Sr2Au2GeSi (space group P4mm) (on the lattice of Sr2Rh2GeSi) was studied in HISS, where its DOS within ~0.2 eV of EF equals 0.333 states/eV per atom.
Zr4RuCu (space group Cmmm) (+1% biaxial strain in the (100) plane) was studied in r2SCAN, where its DOS within ~0.2 eV of EF equals 0.601 states/eV per atom, its strain energy equals 2.262 meV per atom and its average of the two in-plane principal stresses (tension taken as positive) equals 1.883 GPa.
tetragonal AgInSn₂ (space group P4/mmm) (+4.5% shear strain between [100] and [001]) was studied in TM, where its DOS within ~0.2 eV of EF equals 0.390 states/eV per atom, its average Fermi velocity equals 9.528 10⁵ m/s and its shear stress equals 0.583 GPa.
Within HSE06, hexagonal W₂Ru₃Ir₃ (space group P6̄m2) is found to have a DOS within ~0.2 eV of EF of 0.291 states/eV per atom.
Within AM05, trigonal SrMgRh₂Ge₂ (space group P3̄m1) (on the lattice of CaMgRh2Ge2) is found to have a DOS within ~0.2 eV of EF of 0.521 states/eV per atom.
Within r2SCAN, ε-Ag3Sn (space group Pmmn) (-0.75% uniaxial strain along [010]) (remark: doubtful) is found to have a DOS within ~0.2 eV of EF of 0.252 states/eV per atom.
Within r2SCAN, trigonal BaSrCd₂Zn₂ (space group P3̄m1) (on the lattice of BaSrAg2Zn2) (remark: doubtful) is found to have a DOS within ~0.2 eV of EF of 0.772 states/eV per atom.
Within HSE06, tetragonal ScTiPt₄Al₂ (space group P4/mmm) is found to have a DOS within ~0.2 eV of EF of 0.386 states/eV per atom.
tetragonal BaLaZr₂O₅ (space group P4/mmm) (on the lattice of BaLaTi2O5) was studied in HSE06, where its DOS within ~0.2 eV of EF equals 0.105 states/eV per atom.
Within LDA, trigonal Ta₄Nb₂C₃ (space group P31m) is found to have a DOS within ~0.2 eV of EF of 0.288 states/eV per atom.
Within r2SCAN-L, orthorhombic HfNb₂TaC₄ (space group Pmmm) is found to have a DOS within ~0.2 eV of EF of 0.355 states/eV per atom.
Within r2SCAN, rhombohedral Ta₂Cr₃Mn (space group R3̄m) is found to have a DOS within ~0.2 eV of EF of 1.229 states/eV per atom.